DFT results

Q: What does r2SCAN give for the (10-13) surface of Ni2TiSi (space group P63/mmc) (no spin)?
A: The vacuum work function is 4.29 eV.

Task: estimate the r2SCAN result for the (010) facet of orthorhombic Ba2SrPd (space group Pnma).
Answer: vacuum work function 2.37 eV